hexagonal GaInY2O6 (space group P-6m2), -2% uniaxial strain along [1-100]; DFT (PBEsol); calculated direct band gap 2.596 eV
monoclinic ZnGeN2 (space group P21/c), +0.75% biaxial strain in the (001) plane; MACE-MPA-0 (machine-learned potential); energy difference ΔE with respect to the unstrained lattice 1.157 meV/atom; half-trace of the in-plane stress tensor (compression negative) 1.967 GPa
cubic perovskite HfSrO3; r2SCAN meta-GGA (remark: doubtful: it includes the strain energy of another functional's geometry); energy relative to the Cmcm phase 25.50 meV/atom
KNbO3 (space group Amm2), +1.5% shear strain between [001] and [010]; revPBE; energy difference ΔE with respect to the unstrained lattice 0.021 meV/atom; tangential stress 0.056 GPa